r²SCAN predicts that orthorhombic antipolar Hf0.5Zr0.5O2 (space group No. 61, Pbca) containing lanthanum on 6.25% of its cation sites and charge-balancing oxygen vacancies on 1.56% of its O sites (clamped to the polar phase's (001) plane at +2% biaxial strain, in its own lowest orientation, one quasi-random Hf15Zr15La2O63 cell) (remark: not checked against measurements) has a ΔE vs. polar Pca21 film of -11.6 meV per formula unit.

r²SCAN gives B(Hf) in m-hafnium oxide (net spin 1 μB at charge 0 and 0 μB at charge -1) (remark: it has rearranged away from the named sites) a mass-weighted displacement ΔQ between charge states 0 and -1 of 2.88 amu^½ Å and a largest atomic displacement between the 0 and -1 charge states of 0.15 angstrom.

r²SCAN with HSE06 band edges + a polaron self-interaction correction predicts that K(Ga) in indium gallium zinc oxide [R3m, rhombohedral] (with the pure elements as reservoirs) (remark: not converged with the cell's size; not checked against measurements) has a defect formation energy at mid-gap of 6.34 eV and a preferred defect charge q with the electron chemical potential at mid-gap of -1 e.

HSE06 ΔSCF gives a Si atom (bonded to 2 Si at 2.33 to 2.34 Å and 1 Ge at 2.35 Å; 0.0 Å from the defect's centre; 0.6 Å into the Si0.75Ge0.25 from the interface) at a Si dangling bond (backed by two Si and one Ge) (charge -1; 0.6 Å into the Si0.75Ge0.25 from the interface) in a stack of SiO2/Si0.75Ge0.25(110) system with the in-plane lattice parameter fixed to that of Si (remark: atoms' shifts narrowly missed their lab check; one small model of the interface; the frozen core made Si's shifts 12% too large in test molecules) a Si 2p core-level shift (CLS) referenced to the same atom in the defect-free cell of -1.54 eV.

ωB97M-V//r²SCAN+rVV10 predicts that the reaction O-Hf(C5H5)(NMe2)2* + NH3 → O-Hf(C5H5)(NH2)(NMe2)* + HNMe2 (co-reactant's ligand exchange; following O-H* + HfCp(NMe2)3 → O-Hf(C5H5)(NMe2)2* + HNMe2; the grafted Hf is bonded to one O of the surface) on alpha-cristobalite SiO2 (101) surface, single silanol coverage 4.9 /nm² (1.63 nm² cell) (remark: r2SCAN+rVV10 missed its lab check on barriers; a higher saddle may lie on the way; a lower path may exist; other bonds change too) has an E_a,rev (from adsorbed products) of 0.95 eV.

r²SCAN molecular dynamics gives one impact of a neutral 25 eV Ar atom on Br-Si(100)(2×1) with one Si-Br bond on each dimer atom (incident along the normal, on a line that passes 0.53 Å from Si 2.5 Å below the top and 1.39 Å from Si 3.8 Å below the top, slab at 0 K, depths below the host's highest atom, negative above it) (remark: one trajectory, not a mean) a kinetic energy of the impinging particle at a simulation time of 464.7 fs of 1.64 eV.

HSE predicts that As(Si) in disilicon dinitride oxide [Cmc21, orthorhombic] has an As–O nearest-neighbour bond length for charge +1 of 1.70 angstrom, a distance of the As atom from the lattice site, charge +1 of 0.02 angstrom, an As–N nearest-neighbour bond length for charge -1 of 1.89 angstrom, a distance of the As atom from the lattice site, charge -1 of 0.38 angstrom, an As–N nearest-neighbour bond length for charge -3 of 1.94 angstrom and a distance of the As atom from the lattice site, charge -3 of 0.63 angstrom.

r²SCAN ΔSCF on r²SCAN+rVV10 geometries predicts that an O atom (bonded to C, and to Ru of the surface; one of 2 alike) of intact adsorbed CoCp(CO)2 on bare RuAl(110) (coverage 1.00 per nm²) (remark: not checked against measurements) has a core-level O 1s binding-energy shift (relative to O bonded to C in gaseous CoCp(CO)2, after adding the adsorbate-free surface's work function) of -3.44 eV, an initial-state part of the O 1s shift (relative to O bonded to C in gaseous CoCp(CO)2, after adding the adsorbate-free surface's work function) of -0.24 eV and a final-state (screening) part of the O 1s shift (relative to O bonded to C in gaseous CoCp(CO)2, after adding the adsorbate-free surface's work function) of -3.20 eV.

B2GP-PLYP-D3(BJ)//ωB97X-D3(BJ) predicts that gaseous GaMe2 (name: dimethylgallium) (remark: not checked against measurements) has a vertical ionisation energy (VIE) of 6.97 eV, an adiabatic ionization energy of 5.87 eV, an electron affinity at the fixed neutral geometry of 0.54 eV, an adiabatic electron affinity (AEA) of 0.93 eV and a vertical detachment energy (VDE) of the anion of 1.22 eV.

rev-vdW-DF2 on r²SCAN+rVV10 geometries predicts that one N2 molecule in BPSG with an atomic ratio B:P:Si = 3:2:14 (modeled as Si28B6P4O75) (at one cell's lowest site, centred 3.06 Å from the nearest atom of the undisturbed glass, closest contact N to O 3.03 Å) (remark: not checked against measurements; the glass is a bond-switching model) has a solution energy E_sol (gas-phase reference, negative = bound) of -0.22 eV.

r²SCAN+rVV10 predicts that Pt_6 cluster on the clean AlN(10-10) surface (unreacted with the surface) (remark: this method missed its lab check; a larger cell may hold a lower, longer shape) has an energy of the heaped or upright form less the flat-lying form of 0.13 eV.

detailed balance with unit sticking on RPBE//rev-vdW-DF2 predicts that AlCl2F/CoAl(110) with mixed Al/Co termination (remark: the same calculation in rev-vdW-DF2 missed its lab check on binding energies; some starts fell apart, so it may be short-lived) has a desorption rate constant at 200 °C, log10(k/s⁻¹) of 5.9, a desorption rate constant at 300 °C, log10(k/s⁻¹) of 7.8 and a desorption rate constant at 400 °C, log10(k/s⁻¹) of 9.1.

HSE predicts that the As(C)–Vac(C) pair in cubic diamond (carbon) (charge +1, spin 1, about D3d symmetry) (remark: such values missed their lab check; not corrected for spin contamination) has a D_SS of 966 MHz and a spin-spin ZFS parameter abs(E_SS) of 0.00 MHz.

ωB97M-V/SMD//B3LYP-D4 with no outer waters gives the aqueous conversion of [Cu(C5H7NO4)(H2O)3] (square pyramidal, doublet, ligand bound by 1 amine N and 1 carboxyl O) to [Cu(C5H7NO4)(H2O)] (square planar, doublet, ligand bound by 1 amine N and 2 carboxyl O) (balanced by liquid water; ligand, in any protonation state: L-glutamate) (remark: not checked against measurements) a ΔG°(25 °C) of 2.8 kJ mol⁻¹.

transition-state theory on optB88-vdW//r²SCAN+rVV10 gives H2 adsorbed on amorphous Si3N4 (4.3 NH2 and 4.3 NH per nm²) with MoOF4 chemisorbed at a surface N-H site as N-MoOF3* after loss of HF (1.16 nm² cell) (remark: not checked against measurements; one patch of a glass that a learned potential made; the slab has a lower form) a log10[k_des,mol (s⁻¹)] at 150 °C of 12.8, a log10[k_des,mol (s⁻¹)] at 250 °C of 12.8, a log10[k_des,mol (s⁻¹)] at 350 °C of 12.9 and a log10[k_des,mol (s⁻¹)] at 450 °C of 12.8.

ωB97M-V/SMD//B3LYP-D4 predicts that the third intermediate in the aqueous cleavage of the Si-N bond of Si(NH2)F2-NH2 (a cluster model of silicon nitride) by F⁻ (3 further explicit waters, etchant at 1 mol/L, associative path; at this point: adduct) has a WBI(Si–N_leaving) of 0.42, an IAO charge on the central Si atom of 1.91 e, an IAO charge on the leaving N of -0.79 e and a WBI of the newly formed Si–O bond of 0.74.